{"compound": "bare amorphous HfO2 surface", "system": "methoxo(methyl)bis(methylcyclopentadienyl)hafnium adsorbed, at a gas pressure of 10 Pa, in a 1.19 nm² simulation cell", "method": "transition-state theory on r2SCAN+rVV10", "remark": "crowded by its periodic images; one patch of a glass that a learned potential made; the adsorbed molecule has a nearly broken bond", "lg θeq for molecular adsorption at 250 °C, with no reactions considered": 0.0}